DFT results

[r2SCAN with semicore states] low-density a-InGaZnO4 (ρ = 4.75 g/cm³), Ga atom (bonded to 5 O at 1.83 to 2.12 Å), pristine structure from quench run 6 (remark: such values missed their lab check; a learned potential made the glass): quadrupole interaction constant C_Q of the ⁷¹Ga nucleus = -19.5 MHz
[transition-state theory on ωB97M-V//r2SCAN+rVV10] a-SiO2 with an OH site density of 4.1 sites/nm², reaction RuCpEt(CO)2 → Ru(C5H5)Et(CO)* + CO (RuCpEt(CO)2 = dicarbonyl(cyclopentadienyl)(ethyl)ruthenium) at a full inhibitor layer of (dimethylamino)trimethylsilane (bound by SiMe3(NMe2) + H* → SiC3H9* + C2H7N; 2.8 per nm²), 1.45 nm² supercell, gas pressure 10 Pa (remark: not checked against measurements; from a constrained structure, not a true saddle; one patch of a glass that a learned potential made; the slab has a lower form; with estimated vibrations): base-10 logarithm of the unimolecular rate constant from the adsorbed state in s⁻¹ at 250 °C = -28.1